DFT results

* Be2ZnF6 (space group C222), +2.4% biaxial strain in (001), no Poisson relaxation: DFT (r2SCAN) mean distance to the nearest neighbour 1.596 Å, shortest distance from Be to its first shell of neighbours 1.554 Å, longest distance from Be to its first shell of neighbours 1.567 Å
* PbZnSSe (space group R3m), keeping the PbCdSSe lattice: DFT (PBEsol) mean distance to the nearest neighbour 2.600 Å, mean distance from the Zn site to its 4 nearest neighbours 2.502 Å
* LaMn4Al8 (space group I4/mmm), -2.25% biaxial strain in (001), no Poisson relaxation: DFT (PBEsol) mean distance to the nearest neighbour 2.589 Å, shortest distance from La to its first shell of neighbours 2.951 Å, longest distance from La to its first shell of neighbours 3.314 Å
* CdHg2SeTe2 (space group P3m1), [1-100]–[11-20] shear strain: +3.6%: DFT (PBE) mean distance to the nearest neighbour 2.786 Å, shortest distance from Hg to its first shell of neighbours 2.719 Å, longest distance from Hg to its first shell of neighbours 2.861 Å
* Mn3CoNi8 (space group P4/mmm), [001]–[100] shear strain: +2.25%: DFT (LDA) mean distance to the nearest neighbour 2.412 Å, shortest distance from Mn to its first shell of neighbours 2.408 Å, longest distance from Mn to its first shell of neighbours 2.479 Å
* Ba2ZrTiO6 (space group Fm-3m), +1.5% uniaxial strain along [110], other dimensions held: DFT (PBEsol) mean distance to the nearest neighbour 2.175 Å, shortest distance from Ti to its first shell of neighbours 1.975 Å, longest distance from Ti to its first shell of neighbours 1.993 Å
* MgZnAl4O8 (space group F-43m), keeping the MgZnGa4O8 lattice: DFT (PBE) mean distance to the nearest neighbour 2.002 Å, mean distance from the Al site to its 6 nearest neighbours 1.995 Å
* wurtzite AlN, keeping the GaN lattice: DFT (PBE) mean distance to the nearest neighbour 1.964 Å, mean distance from the Al site to its 4 nearest neighbours 1.970 Å
* La4Sb3 (space group I-43d), -2.4% uniaxial strain along [111], other dimensions held: DFT (PBE) mean distance to the nearest neighbour 3.200 Å, shortest distance from Sb to its first shell of neighbours 3.199 Å, longest distance from Sb to its first shell of neighbours 3.496 Å
* α2-Ti3Ga, [11-20]–[0001] shear strain: +3%: DFT (PBEsol) mean distance to the nearest neighbour 2.755 Å, shortest distance from Ti to its first shell of neighbours 2.747 Å, longest distance from Ti to its first shell of neighbours 2.884 Å
* Ag4S3 (space group R-3m), keeping the Ag4Se3 lattice: DFT (PBEsol) mean distance to the nearest neighbour 2.639 Å, mean distance from the S site to its first shell of neighbours 2.723 Å
* Al2SeS, sheet, keeping the Ga2SeS lattice: DFT (PBE) mean distance to the nearest neighbour 2.418 Å, height between the outermost atoms 4.774 Å, mean distance from the Al site to its 4 nearest neighbours 2.461 Å